Simulation summary

[mBEEF] Ti4InAs3 in P63/mmc, +2% biaxial strain in the (11-20) plane: electronic DOS in a window of about ±0.4 eV centered on the Fermi energy = 0.667 states/eV per atom
[PBEsol] orthorhombic W2Ru3IrCo2 in Pmm2, no. 25: electronic DOS in a window of about ±0.2 eV centered on the Fermi energy = 0.734 states/eV per atom
[PET-OMat-S (machine-learned potential)] tetragonal Hf5Al3 in I4/mcm, no. 140: shear modulus (VRH average) = 41.11 GPa, Hill-averaged Young's modulus = 110.0 GPa, second-order elastic constant C11 = 207.2 GPa, second-order elastic constant C12 = 89.29 GPa, second-order elastic constant C13 = 60.94 GPa, second-order elastic constant C33 = 188.0 GPa
[PBEsol] trigonal V2WN3 in P3, no. 143: electronic DOS in a window of about ±0.4 eV centered on the Fermi energy = 0.594 states/eV per atom
[PBEsol+D3] In2Ga3Sb5 in Cm (remark: doubtful: it includes the strain energy of another functional's geometry): formation energy from the elements = -0.09 eV per atom
[HISS] orthorhombic Au9Li in Pmmm, no. 47: mean atomic volume = 17.2 Å³ per atom
[SevenNet-l3i5 (machine-learned potential)] ScTiCu4In2 in I4mm: highest zone-center phonon frequency of the computed cell = 250.2 1/cm, energy relative to the P4/mmm ordering with 100% unlike pairs = 110.6 meV atom⁻¹
[PBEsol] tetragonal Ti5Ta4Cu in P4/mmm, no. 123: density ρ = 10.45 g/cc, average nearest-neighbor distance ⟨dNN⟩ = 2.755 Å, length of lattice vector a = 3.189 Å, c lattice constant = 16.04 Å, mean distance d_avg of the 8 nearest atoms from the Cu site = 2.701 Å
[r2SCAN] tetragonal HfAuSiAs in P4/nmm, no. 129: electronic DOS in a window of about ±0.2 eV centered on the Fermi energy = 0.177 states/eV per atom
[LDA] trigonal Ni2Cu7Sn3 in P3m1, no. 156: electronic DOS in a window of about ±0.4 eV centered on the Fermi energy = 0.321 states/eV per atom
[HSE12] As2SO2 in C2, +4.5% biaxial strain in the (001) plane: calculated minimum vertical band gap = 4.200 eV
[LAK] monoclinic LiFeI4 in P2/m, no. 10, FM: calculated bandgap energy = 0.20 eV
[PET-OMat-S (machine-learned potential)] trigonal MnTiSb2 in P-3m1, no. 164: shear modulus (VRH average) = 43.67 GPa, Hill-averaged Young's modulus = 110.8 GPa, second-order elastic constant C11 = 116.6 GPa, second-order elastic constant C12 = 55.29 GPa, second-order elastic constant C13 = 64.76 GPa, second-order elastic constant C33 = 114.9 GPa
[PBEsol] tetragonal ordered Ge0.75Sn0.25Se0.5Te0.5 in P4mm, no. 99, under uniaxial strain of +0.8% in the [110] direction: strain energy = 0.714 meV atom⁻¹, σ_uniaxial (tensile > 0) = 1.213 GPa
[SG4] Cu6Pb in R-3m: electronic DOS in a window of about ±0.2 eV centered on the Fermi energy = 0.294 states/eV per atom
[BEEF-vdW] triclinic C18H12Br4 in P-1, no. 2, at a pressure of 2 GPa: calculated bandgap energy = 1.35 eV